First-principles data

Q: What does ωB97X-D3(BJ) give for the gas-phase protolysis Ru(C2H5)Cp(CO)2 + N2H4 → Ru(NH2NH)(C2H5)(CO)2 + CpH?
A: The molar activation entropy from infinitely separated reactants along the singlet reaction path at 1 bar and 298 K is -182.7 J/(mol K) and the ΔZPE‡ (singlet, relative to separated reactants) is -8.2 kJ/mol.

Q: What does ωB97X-D3(BJ) give for the gas-phase reaction Al(CH3)3 + SiF(OH)(OSiH3)2 → Al(OSiF(OSiH3)2)(CH3)2 + CH4 (second reactant: a molecular model of a silanol beside a fluoride; surface modeled: silica)?
A: The molar activation entropy from infinitely separated reactants along the singlet reaction path at 1 bar and 298 K is -206.8 J/(mol K) and the ΔZPE‡ (singlet, relative to separated reactants) is 0.1 kJ/mol.

Q: What does ωB97X-D3(BJ) give for the gas-phase oxidative addition Ru(C2H5)Cp(CO) + CH3CH2I → Ru(C2H5)2CpI(CO)?
A: The molar activation entropy from infinitely separated reactants along the singlet reaction path at 1 bar and 298 K is -184.1 J/(mol K) and the ΔZPE‡ (singlet, relative to separated reactants) is 4.6 kJ/mol.

Q: What does ωB97X-D3(BJ) give for the gas-phase reaction Ru(EtCp)2 + Si(OH)(NH2)3 → Ru(OSi(NH2)3)(EtCp) + EtCpH (second reactant: a molecular model of a silanol on nitride; surface modeled: silicon nitride; EtCpH: 1-ethylcyclopentadiene) (remark: another of the model's groups binds in the highest saddle, which may lie too low)?
A: The molar activation entropy from infinitely separated reactants along the singlet reaction path at 1 bar and 298 K is -200.6 J/(mol K) and the ΔZPE‡ (singlet, relative to separated reactants) is -9.0 kJ/mol.

Q: What does ωB97X-D3(BJ) give for the gas-phase silylation WH2Cp2 + SiH2Cl2 → WH(SiHCl2)Cp2 + H2?
A: The molar activation entropy from infinitely separated reactants along the singlet reaction path at 1 bar and 298 K is -178.5 J/(mol K) and the ΔZPE‡ (singlet, relative to separated reactants) is -1.7 kJ/mol.

Task: estimate the ωB97X-D3(BJ) result for the gas-phase oxidative addition Ru(dmbd)(CO)2 + NH3 → RuH(dmbd)(NH2)(CO)2 (dmbd: 2,3-dimethylbutadiene).
Answer: molar activation entropy from infinitely separated reactants along the singlet reaction path at 1 bar and 298 K -161.6 J/(mol K) and ΔZPE‡ (singlet, relative to separated reactants) -2.3 kJ/mol

Task: estimate the ωB97X-D3(BJ) result for the gas-phase silylation SiH2I2 + SiH4 → SiH3SiH2I + HI.
Answer: molar activation entropy from infinitely separated reactants along the singlet reaction path at 1 bar and 298 K -131.7 J/(mol K) and ΔZPE‡ (singlet, relative to separated reactants) 0.2 kJ/mol

Q: What does ωB97X-D3(BJ) give for the gas-phase ligand exchange GeH4 + AlCl3 → GeH3Cl + AlHCl2?
A: The molar activation entropy from infinitely separated reactants along the singlet reaction path at 1 bar and 298 K is -127.3 J/(mol K) and the ΔZPE‡ (singlet, relative to separated reactants) is 5.3 kJ/mol.

Task: estimate the ωB97X-D3(BJ) result for the gas-phase protolysis MoO2Cl2 + CH3CH(CH3)OH → MoO2(CH3CH(CH3)O)Cl + HCl.
Answer: molar activation entropy from infinitely separated reactants along the singlet reaction path at 1 bar and 298 K -177.7 J/(mol K) and ΔZPE‡ (singlet, relative to separated reactants) -10.4 kJ/mol

Q: What does ωB97X-D3(BJ) give for the gas-phase formation of SiCl3OH and HCl from SiCl4 and H2O by protonolysis?
A: The molar activation entropy from infinitely separated reactants along the singlet reaction path at 1 bar and 298 K is -133.8 J/(mol K) and the ΔZPE‡ (singlet, relative to separated reactants) is -0.2 kJ/mol.

Task: estimate the ωB97X-D3(BJ) result for the gas-phase protolysis Rh(acac)3 + HI → Rh(acac)2I + Hacac (Hacac: acetylacetone (enol), acac: acetylacetonate).
Answer: molar activation entropy from infinitely separated reactants along the singlet reaction path at 1 bar and 298 K -143.7 J/(mol K) and ΔZPE‡ (singlet, relative to separated reactants) 14.0 kJ/mol

Task: estimate the ωB97X-D3(BJ) result for the gas-phase reaction HfCl4 + cyclo[NHSiH2NHSiH2] → Hf(NHSiH2NHSiH2Cl)Cl3 (second reactant: a molecular model of a silazane ring of two Si; surface modeled: silicon nitride) (remark: a structure keeps a stray imaginary mode).
Answer: molar activation entropy from infinitely separated reactants along the singlet reaction path at 1 bar and 298 K -172.3 J/(mol K) and ΔZPE‡ (singlet, relative to separated reactants) 7.7 kJ/mol

Task: estimate the ωB97X-D3(BJ) result for the vapor-phase abstraction reaction of Pt(CH3)2(CO)2 with hydrogen atoms producing Pt(CH2)(CH3)(CO)2 and H2.
Answer: entropy of the doublet transition state relative to the separated reactants at 298 K and 1 bar -94.0 J/(mol K) and change in zero-point energy on going from the free reactants to the doublet transition state -5.8 kJ/mol

Q: What does ωB97X-D3(BJ) give for the gas-phase abstraction Ru(PhEt)(chd) + OH → Ru(cyclo[C(CH2CH2)CHCHCHCHCH])(chd) + H2O (PhEt: ethylbenzene, chd: 1,3-cyclohexadiene)?
A: The entropy of the doublet transition state relative to the separated reactants at 298 K and 1 bar is -152.6 J/(mol K) and the change in zero-point energy on going from the free reactants to the doublet transition state is -4.1 kJ/mol.

Q: What does ωB97X-D3(BJ) give for the gas-phase formation of Rh(NH2NH)Cl2 and HCl from RhCl3 and N2H4 by protonolysis (remark: a ground state's spin is unsure)?
A: The molar activation entropy from infinitely separated reactants along the singlet reaction path at 1 bar and 298 K is -180.7 J/(mol K) and the ΔZPE‡ (singlet, relative to separated reactants) is -4.4 kJ/mol.

Q: What does ωB97X-D3(BJ) give for the gas-phase reaction Hf(MeCp)2(CH3)2 + Si(NH2)4 → Hf(MeCp)2(CH3)(NH2) + Si(CH3)(NH2)3 (second reactant: a molecular model of an amino group; surface modeled: silicon nitride) (remark: another of the model's groups binds in the highest saddle, which may lie too low)?
A: The molar activation entropy from infinitely separated reactants along the singlet reaction path at 1 bar and 298 K is -217.4 J/(mol K) and the ΔZPE‡ (singlet, relative to separated reactants) is 18.0 kJ/mol.

Task: estimate the ωB97X-D3(BJ) result for the gas-phase abstraction In(CH3)3 + Cl → In(CH2)(CH3)2 + HCl.
Answer: entropy of the doublet transition state relative to the separated reactants at 298 K and 1 bar -123.5 J/(mol K) and change in zero-point energy on going from the free reactants to the doublet transition state -12.1 kJ/mol

Q: What does ωB97X-D3(BJ) give for the gas-phase reaction Al(CH3CH(CH3)O)(CH3)2 + HOSiH2OSiH2OH → Al(OSiH2OSiH2OH)(CH3CH(CH3)O)(CH3) + CH4 (second reactant: a molecular model of a pair of neighbouring silanols; surface modeled: silica)?
A: The molar activation entropy from infinitely separated reactants along the singlet reaction path at 1 bar and 298 K is -230.5 J/(mol K) and the ΔZPE‡ (singlet, relative to separated reactants) is -0.5 kJ/mol.

Task: estimate the ωB97X-D3(BJ) result for the gas-phase protolysis Si(CH3)3(N(CH3)2) + HCOOH → Si(CH3)2(N(CH3)2)(OCHO) + CH4.
Answer: molar activation entropy from infinitely separated reactants along the singlet reaction path at 1 bar and 298 K -195.7 J/(mol K) and ΔZPE‡ (singlet, relative to separated reactants) -1.5 kJ/mol

Q: What does ωB97X-D3(BJ) give for the gas-phase oxidative addition CoCp(CO) + CH3OH → CoH(CH3O)Cp(CO)?
A: The ΔS‡ for the triplet channel referenced to the isolated reactants (T = 298 K, p = 1 bar) is -153.8 J/(mol K) and the zero-point energy contribution to the activation enthalpy relative to the separated reactants on the triplet pathway is -11.4 kJ/mol.

Q: What does ωB97X-D3(BJ) give for the gas-phase formation of Si(CH3)(OCH3)3 and Al(CH3O)(CH3)2 from Si(OCH3)4 and Al(CH3)3 via ligand exchange?
A: The molar activation entropy from infinitely separated reactants along the singlet reaction path at 1 bar and 298 K is -223.2 J/(mol K) and the ΔZPE‡ (singlet, relative to separated reactants) is 12.4 kJ/mol.

Q: What does ωB97X-D3(BJ) (ωB97X-V for some structures) give for the gas-phase ligand exchange WOCl4 + Zn(C2H5)2 → WO(C2H5)Cl3 + Zn(C2H5)Cl?
A: The molar activation entropy from infinitely separated reactants along the singlet reaction path at 1 bar and 298 K is -188.2 J/(mol K) and the ΔZPE‡ (singlet, relative to separated reactants) is 1.3 kJ/mol.

Q: What does ωB97X-D3(BJ) give for the reaction of YCl3 with SiH4 to form Y(SiH3)Cl2 and HCl in the gas phase?
A: The molar activation entropy from infinitely separated reactants along the singlet reaction path at 1 bar and 298 K is -120.3 J/(mol K) and the ΔZPE‡ (singlet, relative to separated reactants) is -3.4 kJ/mol.

Q: What does ωB97X-D3(BJ) give for the gas-phase reaction Si(CH3)3(NHSi(CH3)3) + SiH3OH → Si(CH3)3(OSiH3) + Si(CH3)3(NH2) (second reactant: a molecular model of a lone silanol, in its smallest model; surface modeled: silica)?
A: The molar activation entropy from infinitely separated reactants along the singlet reaction path at 1 bar and 298 K is -181.3 J/(mol K) and the ΔZPE‡ (singlet, relative to separated reactants) is 8.7 kJ/mol.

Task: estimate the ωB97X-D3(BJ) result for the formation of SiH2ClSiClF2 from SiH2Cl2 and SiF2 via gas-phase insertion.
Answer: molar activation entropy from infinitely separated reactants along the singlet reaction path at 1 bar and 298 K -166.5 J/(mol K) and ΔZPE‡ (singlet, relative to separated reactants) 3.3 kJ/mol

Q: What does ωB97X-D3(BJ) give for the gas-phase abstraction Pt(CH3)2(cod) + OH → Pt(cyclo[CH2CH2CHCHCH2CHCHCH])(CH3)2 + H2O (cod: 1,5-cyclooctadiene)?
A: The entropy of the doublet transition state relative to the separated reactants at 298 K and 1 bar is -135.3 J/(mol K) and the change in zero-point energy on going from the free reactants to the doublet transition state is -3.9 kJ/mol.

Task: estimate the ωB97X-D3(BJ) result for the gas-phase formation of SiHCl3 and BH2Cl from SiCl4 and BH3 via ligand exchange.
Answer: molar activation entropy from infinitely separated reactants along the singlet reaction path at 1 bar and 298 K -138.8 J/(mol K) and ΔZPE‡ (singlet, relative to separated reactants) 14.6 kJ/mol

Task: estimate the ωB97X-D3(BJ) result for the gas-phase oxidative addition Pt(acac)2 + SiH4 → PtH(SiH3)(acac)2 (acac: acetylacetonate).
Answer: molar activation entropy from infinitely separated reactants along the singlet reaction path at 1 bar and 298 K -112.5 J/(mol K) and ΔZPE‡ (singlet, relative to separated reactants) 0.1 kJ/mol

Task: estimate the ωB97X-D3(BJ) result for the gas-phase formation of TiClI3 and SiH2ClI from TiI4 and SiH2Cl2 via ligand exchange.
Answer: molar activation entropy from infinitely separated reactants along the singlet reaction path at 1 bar and 298 K -165.2 J/(mol K) and ΔZPE‡ (singlet, relative to separated reactants) 2.2 kJ/mol

Q: What does ωB97X-D3(BJ) give for the gas-phase formation of Sn(CH3)Cl3 and Al(CH3)2Cl from SnCl4 and Al(CH3)3 via ligand exchange?
A: The molar activation entropy from infinitely separated reactants along the singlet reaction path at 1 bar and 298 K is -176.1 J/(mol K) and the ΔZPE‡ (singlet, relative to separated reactants) is 6.8 kJ/mol.

Q: What does ωB97X-D3(BJ) give for the gas-phase silylation ZnCl2 + SiH4 → Zn(SiH3)Cl + HCl?
A: The molar activation entropy from infinitely separated reactants along the singlet reaction path at 1 bar and 298 K is -106.2 J/(mol K) and the ΔZPE‡ (singlet, relative to separated reactants) is -5.9 kJ/mol.

Q: What does ωB97X-D3(BJ) give for the reaction of SiHCl3 with SiH4 to form SiH3SiHCl2 and HCl in the gas phase?
A: The molar activation entropy from infinitely separated reactants along the singlet reaction path at 1 bar and 298 K is -128.7 J/(mol K) and the ΔZPE‡ (singlet, relative to separated reactants) is -1.0 kJ/mol.